With r2SCAN+rVV10, we obtain for P63/mmc MoSe2(0001) on F-43m GaN(110), fit 3 an ideal work of separation of 0.392 J m⁻², a closest atomic contact across the interface of 3.11 Å and an interface dipole of -0.252 eV.
With r2SCAN+rVV10, we obtain for cubic ZrO2(110) grown on B3 AlSb(110) an ideal work of separation of 1.27 J m⁻², a closest atomic contact across the interface of 1.76 Å and an interface dipole of -2.64 eV.